Calculated properties

HgZn2Se3 in Cc, (101) surface by r²SCAN+rVV10 → surface energy σ 0.46 J/m2
BeSnP2 in I-42d, (116) surface by r²SCAN → surface energy σ 1.07 J/m2
palladium tin selenide Pd₂SnSe₃ in No. 164, (101̄2) surface plane by r²SCAN → surface energy σ 0.39 J/m2
radium niobium oxide Ra₅Nb₂O₁₀ in No. 36, (001) surface plane by r²SCAN (remark: may be polar) → surface energy σ 1.10 J/m2
Ag-Au-Sn compound Ag₅Au₄Sn in No. 2, (021̄) surface plane by r²SCAN → surface energy σ 0.83 J/m2
(211)-oriented zinc-blende GeC surface in No. 216 by r²SCAN (remark: may be polar) → surface energy σ 2.64 J/m2
Nb-Au-Al compound Nb₂AuAl₃ in No. 194, (112̄2) surface plane by r²SCAN+rVV10 → surface energy σ 2.34 J/m2
scandium iridium oxide Sc₆Ir₂O in No. 14, (010) surface plane by r²SCAN → surface energy σ 1.29 J/m2